Compound; Functional; Remark; Result
single Rh adatom at an A-type step on Rh(111) with Si in every other edge site; transition-state theory on RPBE with PBEsol's prefactor; "the same calculation in r2SCAN+rVV10 missed its lab check on barriers; the adatom is metastable, as it's lower once it enters or rearranges the surface; the added element's arrangement is assumed"; "adatom jump rate per path on the terrace at 25 °C 1.5e+10 s⁻¹; adatom jump rate per path on the terrace at 100 °C 4e+10 s⁻¹"
a single Cu adatom at an A step (with a square microfacet) of Ni(111); transition-state theory on RPBE; "the same calculation in r2SCAN+rVV10 missed its lab check on barriers; only a scale, as the barrier is under 3 kT"; "adatom jump rate per path on the terrace at 25 °C 1.5e+11 s⁻¹; adatom jump rate per path on the terrace at 100 °C 2.4e+11 s⁻¹; adatom jump rate per path on the terrace at 250 °C 4.2e+11 s⁻¹; adatom jump rate per path on the terrace at 400 °C 5.7e+11 s⁻¹"
lone Ag adatom on stepped Cu(111) at the B step (triangular microfacet); transition-state theory on r2SCAN+rVV10; "this method missed its lab check on barriers; only a scale, as the barrier is under 3 kT"; "adatom jump rate per path on the terrace at 25 °C 2.6e+11 s⁻¹; adatom jump rate per path on the terrace at 100 °C 3.5e+11 s⁻¹; adatom jump rate per path on the terrace at 250 °C 5e+11 s⁻¹; adatom jump rate per path on the terrace at 400 °C 6.1e+11 s⁻¹"
a single Rh adatom at a close-packed step of W(110); transition-state theory on PBEsol with r2SCAN+rVV10's prefactor; the same calculation in r2SCAN+rVV10 missed its lab check on barriers; "adatom jump rate per path on the terrace at 25 °C 0.018 s⁻¹; adatom jump rate per path on the terrace at 100 °C 11 s⁻¹; adatom jump rate per path on the terrace at 250 °C 18000 s⁻¹; adatom jump rate per path on the terrace at 400 °C 1e+06 s⁻¹"
single Ir adatom at an A-type step on Ir(111) with Ta in every other edge site; transition-state theory on RPBE with r2SCAN+rVV10's prefactor; "the same calculation in r2SCAN+rVV10 missed its lab check on barriers; the added element's arrangement is assumed"; "adatom jump rate per path on the terrace at 25 °C 24000 s⁻¹; adatom jump rate per path on the terrace at 100 °C 970000 s⁻¹; adatom jump rate per path on the terrace at 250 °C 6.6e+07 s⁻¹; adatom jump rate per path on the terrace at 400 °C 6.8e+08 s⁻¹"
lone Cu adatom at a square-microfaceted A step on Ru(0001); transition-state theory on r2SCAN+rVV10 with PBEsol's prefactor; "this method missed its lab check on barriers; the slab's magnetism may be an artefact; only a scale, as the barrier is under 3 kT"; "adatom jump rate per path on the terrace at 250 °C 1.3e+11 s⁻¹; adatom jump rate per path on the terrace at 400 °C 2.4e+11 s⁻¹"
lone Ir adatom at a square-microfaceted A step on Co(0001); transition-state theory on r2SCAN+rVV10 with RPBE's prefactor; "this method missed its lab check on barriers; only a scale, as the barrier is under 3 kT"; "adatom jump rate per path on the terrace at 25 °C 4.7e+11 s⁻¹; adatom jump rate per path on the terrace at 100 °C 6.1e+11 s⁻¹; adatom jump rate per path on the terrace at 250 °C 8.3e+11 s⁻¹; adatom jump rate per path on the terrace at 400 °C 9.9e+11 s⁻¹"
lone Cu adatom on stepped Al(111) at the B step (triangular microfacet); transition-state theory on PBEsol with r2SCAN+rVV10's prefactor; "the same calculation in r2SCAN+rVV10 missed its lab check on barriers; only a scale, as the barrier is under 3 kT"; "adatom jump rate per path on the terrace at 25 °C 9.2e+11 s⁻¹; adatom jump rate per path on the terrace at 100 °C 1.1e+12 s⁻¹; adatom jump rate per path on the terrace at 250 °C 1.5e+12 s⁻¹; adatom jump rate per path on the terrace at 400 °C 1.7e+12 s⁻¹"